Simulation summary

HISS run on β-gallium(III) oxide, tellurium replacing oxygen, 3-coordinate O site, mean O–Ga bond length 1.91 Å, spin-only moments 0 μB (charge +2) and 1 μB (charge +1) (remark: a lower electronic state was found; one charge is never the lowest (negative U); one vibration describes it poorly; other motions may carry the capture; the host also self-traps holes; such barriers missed their lab check, and real ones can be far lower) finished: Marcus barrier for valence-band hole capture by the +1 charge state = 0.10 eV
r2SCAN meta-GGA run on Si (silicon), complex of a substitutional arsenic atom and a substitutional carbon atom, N↑ − N↓ equivalent to 1 μB at q = 0 and 0 μB at q = -1 (remark: the pair isn't bound at some charges; such barriers missed their lab check, and real ones can be far lower) finished: Marcus barrier for electron capture in charge state 0 = 0.00 eV, Marcus barrier for valence-band hole capture by the -1 charge state = 0.64 eV
r2SCAN meta-GGA run on InGaZnO4 (IGZO) (P2/m), manganese replacing gallium, ordered cations, spin moment of 3 μB in the +1 charge state and 4 μB in the 0 charge state (remark: from an extrapolated curve; such barriers missed their lab check, and real ones can be far lower) finished: Marcus barrier for electron capture in charge state +1 = 0.00 eV, classical barrier for hole capture at charge state 0 (configuration-coordinate diagram) = 0.02 eV, Marcus barrier for valence-band hole capture by the 0 charge state = 0.03 eV
HSE06 hybrid DFT run on GaN (gallium(III) nitride), complex of a gallium vacancy and a hydrogen interstitial, N↑ − N↓ equivalent to 2 μB at q = 0 and 1 μB at q = -1 (remark: the spin is unsure; the carrier changes its orbital on the way; such barriers missed their lab check, and real ones can be far lower) finished: Marcus barrier for electron capture in charge state 0 = 0.89 eV, classical barrier for hole capture at charge state -1 (configuration-coordinate diagram) = 0.81 eV, Marcus barrier for valence-band hole capture by the -1 charge state = 0.28 eV
HISS run on corundum (aluminum oxide), oxygen vacancy, N↑ − N↓ equivalent to 0 μB at q = 0 and 1 μB at q = -1 (remark: one charge is never the lowest (negative U); from an extrapolated curve; such barriers missed their lab check, and real ones can be far lower) finished: Marcus barrier for electron capture in charge state 0 = 0.17 eV
HISS run on 4H-silicon carbide, carbon self-interstitial, N↑ − N↓ equivalent to 0 μB at q = +2 and 1 μB at q = +1 (remark: such barriers missed their lab check, and real ones can be far lower) finished: Marcus barrier for electron capture in charge state +2 = 1.54 eV, classical barrier for hole capture at charge state +1 (configuration-coordinate diagram) = 0.16 eV, Marcus barrier for valence-band hole capture by the +1 charge state = 0.14 eV
HISS run on monoclinic hafnia, strontium replacing hafnium, N↑ − N↓ equivalent to 1 μB at q = -1 and 0 μB at q = -2 (remark: one charge is never the lowest (negative U); the host also self-traps holes; such barriers missed their lab check, and real ones can be far lower) finished: Marcus barrier for valence-band hole capture by the -2 charge state = 0.00 eV
HSE06 hybrid DFT run on alpha-quartz SiO2 (P3221), Fe on Si's site, net spin 4 μB at charge 0 and 5 μB at charge -1, in a metastable form at charge -1 (remark: such barriers missed their lab check, and real ones can be far lower) finished: Marcus barrier for valence-band hole capture by the -1 charge state = 0.22 eV
DD-r2SCAN run on m-zirconium dioxide, lithium replacing zirconium, N↑ − N↓ equivalent to 1 μB at q = 0 and 0 μB at q = -1 (remark: the host also self-traps holes; such barriers missed their lab check, and real ones can be far lower) finished: Marcus barrier for valence-band hole capture by the -1 charge state = 0.02 eV
DD-r2SCAN run on Ge (germanium), substitutional iron atom, total magnetic moment 2 μB for q = 0 and 3 μB for q = -1, metastable configuration at q = -1 (remark: the spin is unsure; may be a broken-symmetry spin state; a lower electronic state was found; depends on the cell's size; other motions may carry the capture; such barriers missed their lab check, and real ones can be far lower) finished: Marcus barrier for valence-band hole capture by the -1 charge state = 0.13 eV
HISS run on AlN (aluminum nitride), complex of beryllium replacing aluminum and an aluminum vacancy, N↑ − N↓ equivalent to 0 μB at q = -2 and 1 μB at q = -3 (remark: the spin is unsure; may be a broken-symmetry spin state; the pair isn't bound at some charges; such barriers missed their lab check, and real ones can be far lower) finished: Marcus barrier for valence-band hole capture by the -3 charge state = 1.63 eV
HSE06 hybrid DFT run on HfSiO4 (hafnium orthosilicate) (I4_1/amd), hydrogen interstitial, N↑ − N↓ equivalent to 0 μB at q = +1 and 1 μB at q = 0 (remark: one charge is never the lowest (negative U); the carrier changes its orbital on the way; one vibration describes it poorly; from an extrapolated curve; such barriers missed their lab check, and real ones can be far lower) finished: Marcus barrier for electron capture in charge state +1 = 0.52 eV, Marcus barrier for valence-band hole capture by the 0 charge state = 0.27 eV
HISS run on beta-silicon nitride (P6_3/m), complex of germanium replacing silicon and a nitrogen vacancy, 3-coordinate N site, mean N–Si bond length 1.73 Å, spin-only moments 0 μB (charge +3) and 1 μB (charge +2) (remark: one charge is never the lowest (negative U); one vibration describes it poorly; such barriers missed their lab check, and real ones can be far lower) finished: Marcus barrier for electron capture in charge state +3 = 1.56 eV, classical barrier for hole capture at charge state +2 (configuration-coordinate diagram) = 0.09 eV, Marcus barrier for valence-band hole capture by the +2 charge state = 0.11 eV
HSE06 hybrid DFT run on zinc-blende Si0.5Ge0.5, complex of boron replacing germanium and a silicon vacancy, alloy with ordered site occupancy, spin-only moment 0 μ_B at charge state +1, 1 μ_B at charge state 0 (remark: the carrier changes its orbital on the way; such barriers missed their lab check, and real ones can be far lower) finished: Marcus barrier for electron capture in charge state +1 = 1.32 eV, classical barrier for hole capture at charge state 0 (configuration-coordinate diagram) = 0.00 eV, Marcus barrier for valence-band hole capture by the 0 charge state = 0.00 eV